{"formula": "Ni8Cd2Zn5Al2", "sg": "I4/mmm", "xc": "r²SCAN", "density [g/cm³]": 8.39, "energy above competing phases [meV/atom]": 19, "cohesive energy [eV/atom]": 3.47, "states at Fermi level [per eV per atom]": 0.42}
{"formula": "yttrium bismuth telluride (Y16Bi15Te17)", "sg": "P-42m", "xc": "r²SCAN+rVV10", "density [g/cm³]": 7.89, "energy above competing phases [meV/atom]": 9, "cohesive energy [eV/atom]": 4.35, "states at Fermi level [per eV per atom]": 0.14}
{"formula": "NaPbBi7Si6O24", "sg": "P3", "xc": "r²SCAN", "density [g/cm³]": 6.63, "energy above competing phases [meV/atom]": 47, "cohesive energy [eV/atom]": 5.11}
{"formula": "magnesium bismuth nitride (Mg3BiN)", "sg": "P6_3/mmc", "xc": "r²SCAN", "density [g/cm³]": 5.66, "energy above competing phases [meV/atom]": -16, "cohesive energy [eV/atom]": 3.08}
{"formula": "Li2CuPO4", "sg": "Pmn2_1", "xc": "r²SCAN", "density [g/cm³]": 3.56, "energy above competing phases [meV/atom]": 55, "cohesive energy [eV/atom]": 4.85}
{"formula": "CsCaGeTe3", "sg": "P-31m", "xc": "r²SCAN+rVV10", "density [g/cm³]": 4.35, "energy above competing phases [meV/atom]": 8, "cohesive energy [eV/atom]": 3.49}
{"formula": "CaBiO(CO3)F", "sg": "Pcca", "xc": "r²SCAN", "density [g/cm³]": 5.86, "energy above competing phases [meV/atom]": -10, "cohesive energy [eV/atom]": 5.29, "measured": "CaBiO(CO3)F (kettnerite, P4/nmm): density = 5.8 g/cm³ (specific gravity)"}
{"formula": "Ir6In2B3Sb", "sg": "P-62m", "xc": "r²SCAN", "density [g/cm³]": 14.17, "energy above competing phases [meV/atom]": 81, "cohesive energy [eV/atom]": 5.92, "states at Fermi level [per eV per atom]": 0.43}
{"formula": "ordered IrTe1.5S0.5", "sg": "P6_3mc", "xc": "r²SCAN+rVV10", "density [g/cm³]": 9.68, "energy above competing phases [meV/atom]": 155, "cohesive energy [eV/atom]": 4.53, "states at Fermi level [per eV per atom]": 0.69}
{"formula": "LiTeO3", "sg": "R3", "xc": "r²SCAN+rVV10", "density [g/cm³]": 5.42, "energy above competing phases [meV/atom]": 84, "cohesive energy [eV/atom]": 4.00}
{"formula": "Ge9Se16F4", "sg": "P1", "xc": "r²SCAN+rVV10", "density [g/cm³]": 4.41, "energy above competing phases [meV/atom]": 16, "cohesive energy [eV/atom]": 3.55}
{"formula": "strontium zirconium nitride (Sr2Zr3N5)", "sg": "P6_3/mmc", "xc": "r²SCAN", "density [g/cm³]": 6.10, "energy above competing phases [meV/atom]": 68, "cohesive energy [eV/atom]": 6.04, "states at Fermi level [per eV per atom]": 0.20}
{"formula": "monoclinic LiBO2", "xc": "r²SCAN", "density [g/cm³]": 2.24, "energy above competing phases [meV/atom]": 16, "cohesive energy [eV/atom]": 5.91, "measured": "density = 2.18 g/cm³"}
{"formula": "scheelite-type LuVO4", "xc": "PBEsol", "density [g/cm³]": 7.17, "energy above competing phases [meV/atom]": 22, "measured": "LuVO4 (zircon type, I41/amd): density = 6.23 g/cm³"}
{"formula": "intermetallic CoPd2", "sg": "P4/nmm", "xc": "r²SCAN", "density [g/cm³]": 11.00, "energy above competing phases [meV/atom]": 24, "cohesive energy [eV/atom]": 4.31, "states at Fermi level [per eV per atom]": 0.97}
{"formula": "α-Hg2Te2O7", "xc": "r²SCAN", "density [g/cm³]": 8.48, "energy above competing phases [meV/atom]": 6, "cohesive energy [eV/atom]": 3.13}
{"formula": "KLiGdF5", "sg": "P21/c", "xc": "r²SCAN", "density [g/cm³]": 4.43, "energy above competing phases [meV/atom]": 11, "cohesive energy [eV/atom]": 5.12}
{"formula": "AgZr6C3S6", "sg": "P-31m", "xc": "r²SCAN", "density [g/cm³]": 4.90, "energy above competing phases [meV/atom]": 145, "cohesive energy [eV/atom]": 6.16, "states at Fermi level [per eV per atom]": 0.17}
{"formula": "RbKPdTeO5", "sg": "P2_1/m", "xc": "r²SCAN", "density [g/cm³]": 5.38, "energy above competing phases [meV/atom]": -3, "cohesive energy [eV/atom]": 3.80}
{"formula": "potassium yttrium telluride (KYTe2)", "sg": "R-3m", "xc": "r²SCAN+rVV10", "density [g/cm³]": 4.54, "energy above competing phases [meV/atom]": -161, "cohesive energy [eV/atom]": 4.22}
{"formula": "gallium iodide (Ga3I)", "sg": "I-42d", "xc": "r²SCAN+rVV10", "density [g/cm³]": 4.75, "energy above competing phases [meV/atom]": 188, "cohesive energy [eV/atom]": 2.64}
{"formula": "alpha-Cu(NO3)2", "xc": "r²SCAN+U+rVV10", "density [g/cm³]": 2.80, "energy above competing phases [meV/atom]": -74}
{"formula": "rubidium lithium niobium telluride (Rb2LiNbTe4)", "sg": "Fddd", "xc": "r²SCAN+rVV10", "density [g/cm³]": 4.29, "energy above competing phases [meV/atom]": 13, "cohesive energy [eV/atom]": 3.45}
{"formula": "MgBe4Se2S3", "sg": "Imm2", "xc": "r²SCAN+rVV10", "density [g/cm³]": 3.09, "energy above competing phases [meV/atom]": 58, "cohesive energy [eV/atom]": 4.37}
{"formula": "half-Heusler MgPdSb", "sg": "F-43m", "xc": "r²SCAN", "density [g/cm³]": 6.73, "energy above competing phases [meV/atom]": -52, "cohesive energy [eV/atom]": 3.45, "states at Fermi level [per eV per atom]": 0.40}
{"formula": "lanthanum oxide (La2O3)", "sg": "C2/m", "xc": "r²SCAN", "density [g/cm³]": 6.03, "energy above competing phases [meV/atom]": 78, "cohesive energy [eV/atom]": 6.88, "measured": "La2O3 (P-3m1): density = 6.51 g/cm³ (theoretical full density), cohesive energy = 6.98 eV per atom (atomization enthalpy at 298 K, from measured heats, thermochemical cycle)"}
{"formula": "barium manganese arsenide (BaMn2As2)", "sg": "I4/mmm", "xc": "r²SCAN+rVV10", "density [g/cm³]": 5.75, "energy above competing phases [meV/atom]": -183, "cohesive energy [eV/atom]": 4.05}
{"formula": "Ti6Pt7Ge5Sb2", "sg": "P1", "xc": "r²SCAN", "density [g/cm³]": 9.91, "energy above competing phases [meV/atom]": 95, "cohesive energy [eV/atom]": 5.45, "states at Fermi level [per eV per atom]": 0.44}
{"formula": "AgCuBeGeS4", "sg": "I-4", "xc": "r²SCAN", "density [g/cm³]": 4.29, "energy above competing phases [meV/atom]": 17, "cohesive energy [eV/atom]": 3.84}
{"formula": "scandium hafnium nitride (Sc6Hf2N7)", "sg": "P-1", "xc": "r²SCAN", "density [g/cm³]": 6.55, "energy above competing phases [meV/atom]": 19, "cohesive energy [eV/atom]": 6.73, "states at Fermi level [per eV per atom]": 0.21}
{"formula": "iron oxide (Fe9O10)", "sg": "P-1", "xc": "r²SCAN+U", "density [g/cm³]": 5.55, "energy above competing phases [meV/atom]": 42}
{"formula": "lithium yttrium iridium oxide (LiY7Ir16O48)", "sg": "Cm", "xc": "r²SCAN", "density [g/cm³]": 8.38, "cohesive energy [eV/atom]": 5.47, "states at Fermi level [per eV per atom]": 0.162}